Computed values

With r2SCAN+rVV10, we obtain for SiMe3Cl adsorbed on hydroxylated monoclinic ZrO2(-111), with 2.3 terminal OH, 2.3 bridging OH and 2.3 H2O per nm² (coverage 0.75 × 10¹⁴ cm⁻², molecular state) (remark: not checked against measurements; at best metastable, as a reacted form is lower in r2SCAN+rVV10) an adsorption energy (negative if bound) of -0.68 eV. With rev-vdW-DF2, we obtain for CH$_3$CH$_2$I* → C$_2$H$_5$* + I* on Ir(111) precovered with 7.8 CO/nm² (supercell area of 1.03 nm²) (remark: this method missed its lab check on clean surfaces' barriers; the layer rearranges into a higher form than its reference, and a lower one may exist; the barrier may be too high, as the path starts above the reactants' lowest state; further bonds break past the saddle) an activation barrier from the adsorbed reactant of 0.81 eV and a reverse activation barrier from the separately adsorbed products of 1.52 eV. With DD-r2SCAN, we obtain for Ge on Al's site next to Ge on Al's site in wurtzite AlN (space group P63mc) (in its lowest form at each charge) (remark: the pair may not be bound; not checked against measurements) a relaxation volume (charge +2, Fermi level at the valence band top) of 1.4 Å³, a relaxation volume (charge +2, Fermi level at the conduction band bottom) of 15.5 Å³, a slope of the formation energy with tensile biaxial strain in the (001) plane (charge +2, Fermi level at the valence band top) of 197 meV/% and a slope of the formation energy with tensile strain under uniaxial stress along [100] (charge +2, Fermi level at the valence band top) of 70 meV/%. Calculations on N$_{i}$ in trigonal W$_2$C (space group P$\bar{3}$1m, no. 162) (most stable, N-for-C kick-out, N surrounded by 6 W, host C relaxed off lattice sites) with r²SCAN yield a shortest N-W distance of 2.10 Å and a distance of N from the nearest ideal C site (a vacated one) of 0.04 Å.